Q: What does GW (G0W0@PBEsol) give for Ti2SrCaO6 (I-42m, No. 121) (at 4 GPa)?
A: The calculated E_g is 4.0 eV.

Q: What does G0W0+BSE give for CaHF (Pmmn)?
A: The median photon energy hν for optical transitions is 9.251 eV.

Task: estimate the DFT-r2SCAN result for GeSnO4 (C2, No. 5) (at 7.5 GPa).
Answer: atomic volume 13 Å³/atom

Task: estimate the DFT (LDA) result for Ga4TeSe3 (Cm, No. 8) (+2.4% uniaxial strain along [010]).
Answer: calculated E_g 0.4 eV

Task: estimate the DFT-r2SCAN result for V3Mo5 (Cmmm, No. 65).
Answer: calculated E_g 0.0 eV

Task: estimate the OFR2 result for AgPd3Au2Sn8 (Pm).
Answer: calculated E_g 0.0 eV

Task: estimate the MACE-MPA-0 (machine-learned potential) result for CuAgPdO4 (Imma, No. 74) (-0.5% biaxial strain in the (001) plane).
Answer: atomic volume 12 Å³/atom

Q: What does DFT-PBEsol give for Ni2Co2Ti3ZrGe4 (Pm, No. 6)?
A: The atomic volume is 14 Å³/atom.